DFT results

Co21Ge2B6 (Fm-3m) was studied in r2SCAN, where its theoretical energy band gap equals 0.00 eV. Within r2SCAN, Al5ZnAs6 (P31m) is found to have a compression modulus of 72 GPa. Within r2SCAN, CoFeMnSi (P42/mmc) is found to have a compression modulus of 236 GPa. Within PBEsol, with the gap widened to HSE06's, GaInO3 (R3c) (carriers: electrons) is found to have an ε∞ (scissor-corrected to the HSE06 gap) of 4.2 and a static permittivity εs (HSE06-corrected band gap) of 14.7. ZnCu2SiSe3S (Cm) was studied in r2SCAN, where its lattice contribution to the thermal conductivity at 300 K, maximized over direction (Boltzmann equation, r2SCAN functional) equals 5.40 W/m·K. the Be3ZnSe4(110) surface (Pmn21) was studied in r2SCAN+rVV10, where its γ_surf equals 0.60 J/m2. Hf2ZnS4 (Fd-3m) was studied in r2SCAN, where its optical transmission window width above the lowest-energy plasmon equals 1.01 eV and its volume-normalized absorption cross-section of a small spherical particle in water, averaged over λ = 700–1350 nm equals 29.9 μm² per μm³. NiO2 (Pnma) was studied in r2SCAN, where its theoretical density equals 5.59 g/cm^3 and its cohesive energy per atom equals 4.29 eV atom⁻¹. the Pt2PdMnO6(021) surface (Cmmm) was studied in r2SCAN+U, where its VBM depth below vacuum equals 5.76 eV. Within r2SCANh, HgAsP (Pna21) is found to have a magnetic moment per atom of 0.00 μ_B/atom. Within HSE06, InAgSeS (I212121) is found to have a mean atomic volume of 26.4 Å3/atom. Within HSE06, on the structure from r2SCAN+U, FeNbO4 (P21/c) is found to have an electronic part of the relative permittivity (εel) of 5.80. Within r2SCAN, Al32O47 (P2) is found to have a magnetic moment per atom of 0.00 μ_B/atom. Within PET-MAD, by classical dynamics, RhNaGeO4 (P21/m) (element: Na, temperature: 600, vacancies: 2) (remark: from a line fitted to a curved Arrhenius plot) is found to have an activation energy of sodium self-diffusion with 2% vacancies on the sodium sublattice from molecular dynamics with a universal machine-learning interatomic potential of 0.56 eV. Within PBEsol, Au5Si3 (Imm2) is found to have a magnetic moment per atom of 0.00 μ_B/atom. Within HSE06, ZnRbCsSiTe4 (C2/c) (spin-restricted) is found to have a mean atomic volume of 41.9 Å3/atom. the In3SbTe2(105) surface (Immm) was studied in r2SCAN+rVV10, where its work function equals 4.52 eV. Ti4Ge2N7 (R3m) was studied in r2SCAN, where its formation energy per atom equals -1.04 eV atom⁻¹. Ta16Ti3ZrN24 (P312) was studied in r2SCAN, where its formation energy per atom equals -1.47 eV atom⁻¹. Ta2SrSi4O14 (Pc) was studied in at 0 K, r2SCAN, where its maximum rij^S equals 40.20 pm/V, its clamped Pockels figure of merit n³r maximised over direction equals 241.9 pm/V and its max. n³r^S/ε (ε parallel to the field) equals 10.39 pm/V. Ga2Zn2BaN4 (P42/m) was studied in r2SCAN, where its formation energy per atom equals -0.49 eV atom⁻¹. The (100) surface of ZrTe3 (Cmcm) was studied in r2SCAN+D4, where its γ_surf equals 0.09 J/m2. Within r2SCAN, the (311) surface of PaCoGe (F-43m) (no spin) (remark: may be polar) is found to have a γ_surf of 1.71 J/m2. HfZrCo2Sb2 (P-4m2) was studied in Meep, on r2SCAN with the gap of HSE06, where its extinction ratio of the wire grid at 365 nm equals 47.4 dB and its wire-grid polarizer transmittance at 365 nm equals 60 %.